DFT results

With r2SCAN, we obtain for Ba3Sc4O9 (space group R-3m, no. 166) an electron density of states mass of 4.7 m_e, an effective density of conduction states at 300 K of 2.5e+20 per cm³, a distance to the next conduction band of 0.37 eV, a hole mass of 1.4 m_e, a hole density of states mass of 1.5 m_e and an effective density of valence states at 300 K of 4.6e+19 per cm³.
Calculations on Cs2HI (space group R-3m, no. 166) with r2SCAN+rVV10 yield an electron density of states mass of 0.54 m_e, an effective density of conduction states at 300 K of 1e+19 per cm³, a distance to the next conduction band of 1.35 eV, a hole mass of 6.8 m_e, a hole density of states mass of 11 m_e and an effective density of valence states at 300 K of 8.8e+20 per cm³.